Calculated properties

| Formula | Functional | Remark | ΔH^‡(298 K), single step [kJ/mol] |
|---|---|---|---|
| the gas-phase reaction ZnEtCl → ZnHCl + C2H4 | r²SCAN-D4//PBE0-D3(BJ) | not checked against measurements | 204.0 |